DFT results

| formula | space group | method | remark | formation enthalpy [eV per atom] |
|---|---|---|---|---|
| BiInSb$_{2}$Se$_{6}$ | Imm2 | PET-OMAD-S (machine-learned potential) | - | -0.18 |
| WRuNi$_{2}$ | P4/mmm | PBEsol | - | -0.06 |
| Ti$_{2}$NbZn | I4/mmm | LDA | - | -0.10 |
| Sc4InN5 | Immm | r2SCAN | - | -1.72 |
| TaTiGe$_{2}$Si$_{2}$ | C2/m | PBEsol | - | -0.39 |
| In$_{2}$Al$_{5}$As$_{6}$P | R3m | LDA | - | -0.41 |
| Ti$_{4}$AuAsN$_{2}$ | P$\bar{6}$m2 | r²SCAN+rVV10 | doubtful: it includes the strain energy of another functional's geometry | -1.38 |
| Ta$_{5}$Cr | P$\bar{3}$m1 | SevenNet-0 (machine-learned potential) | - | 0.05 |